Calculated properties

Calculations on a neutral O vacancy (site 1 of 3) in a sheet of As2O3 (20-atom cell) with r2SCAN meta-GGA yield an ionization energy of 5.53 eV.
With r2SCAN meta-GGA, we obtain for the (11-20) surface of InAl4AsSb4 (space group R3m) (6.5 Å film) an ionization energy of 5.19 eV.
With HSEsol, we obtain for the (100) face of tetragonal Cs$_2$TeCl$_4$Br$_2$ (space group I4/mmm) (7.5 Å thick) an ionization energy of 6.86 eV.
Calculations on the (010) face of monoclinic Mg$_2$Cd$_2$STe$_3$ (space group Cm) (8.9 Å thick) with HISS yield an ionization energy of 6.47 eV.
Calculations on the (11$\bar{2}$0) face of trigonal Ca$_3$N$_2$ (space group P$\bar{3}$m1) (11.5 Å thick) with r2SCAN meta-GGA yield an ionization energy of 2.91 eV.
With HSE06 hybrid DFT, we obtain for the (110) surface of ScGa2N3 (space group Cmc21) (9.7 Å film) an ionization energy of 5.43 eV.
Calculations on the (10$\bar{1}$1) face of trigonal SrAg$_2$Te$_2$ (space group P$\bar{3}$m1) (7.1 Å thick) with DFT (PBEsol) yield an ionization energy of 4.46 eV.
Calculations on the (001) surface of ScAsSe (space group Pnma) (9.0 Å film) with r2SCAN+D3(BJ)-ATM yield an ionization energy of 4.91 eV.
With rMS-RPBEl, we obtain for the (101) surface of RbSrCl2Br (space group P4/mbm) (9.4 Å film) an ionization energy of 6.64 eV.
Calculations on the (100) face of tetragonal KGdTe$_4$ (space group P4/nbm) (13.5 Å thick) with HSE06 hybrid DFT yield an ionization energy of 4.98 eV.
Calculations on the (010) surface of Tl4InI5 (space group Immm) (6.9 Å film) with r2SCAN meta-GGA yield an ionization energy of 5.23 eV.
With HSE06 hybrid DFT, we obtain for the (110) surface of Ba2Se3 (space group I41md) (10.7 Å film) an ionization energy of 5.25 eV.
Calculations on the (10-10) surface of K2Mg2Si2O7 (space group P-31m) (4.4 Å film) with r2SCAN+rVV10 yield an ionization energy of 4.42 eV.
With DFT-LDA, we obtain for the (100) face of tetragonal Tl$_2$ZnF$_4$ (space group I4/mmm) (4.1 Å thick) an ionization energy of 6.66 eV.
Calculations on the (100) face of orthorhombic AgAlO$_2$ (8.0 Å thick) with r2SCAN meta-GGA yield an ionization energy of 5.54 eV.
With MGGAC, we obtain for the (11$\bar{2}$0) face of hexagonal RbAuTe (space group P6$_3$/mmc) (4.7 Å thick) an ionization energy of 4.04 eV.